DFT results

Task: estimate the transition-state theory on RPBE//r2SCAN+rVV10 result for the reaction O-H* + GaCl3 → O-GaCl2* + HCl (first ligand exchange) on (101) surface of α-cristobalite SiO2 with 4.9 Q³ silanols per nm² (cell area 1.63 nm²) (remark: r2SCAN+rVV10 missed its lab check on barriers).
Answer: base-10 logarithm of the forward reaction rate (s⁻¹ per vacant site) for the gaseous reactant at 1 Torr and 300 °C -4.6, base-10 logarithm of the forward reaction rate (s⁻¹ per vacant site) for the gaseous reactant at 1 Torr and 400 °C -3.8, lg(k/s⁻¹) for passage over the barrier from the adsorbed state at 100 °C -0.3, lg(k/s⁻¹) for passage over the barrier from the adsorbed state at 200 °C 2.4, lg(k/s⁻¹) for passage over the barrier from the adsorbed state at 300 °C 4.1 and lg(k/s⁻¹) for passage over the barrier from the adsorbed state at 400 °C 5.3